DFT results

When H2O (one molecule) on hexagonal bilayer SiO2 (free-standing, no defects) is calculated with transition-state theory on r2SCAN+rVV10 (remark: not checked against measurements; rough, by a factor of ten or more; no tunnelling), the log₁₀ of the per-pore translocation rate in s⁻¹ from gas at 25 °C and 1 bar is 2.1, the log10 of the pre-exponential factor in s⁻¹ for permeation per pore from the gas at 1 bar and 25 °C is 3.3, the log₁₀ of the per-pore translocation rate in s⁻¹ from gas at 400 °C and 1 bar is 3.6 and the log10 of the pre-exponential factor in s⁻¹ for permeation per pore from the gas at 1 bar and 400 °C is 4.2.

We ran transition-state theory on RPBE-D3(0) on r2SCAN+rVV10 geometries on one H2 molecule on free-standing nanoporous monolayer h-BN (one six-atom ring removed, 6 rim atoms each terminated by one H) (remark: not checked against measurements; rough, by a factor of ten or more; no tunnelling) and found that its log₁₀ of the per-pore translocation rate in s⁻¹ from gas at 25 °C and 1 bar is -2.1 and its log₁₀ of the per-pore translocation rate in s⁻¹ from gas at 400 °C and 1 bar is 3.2.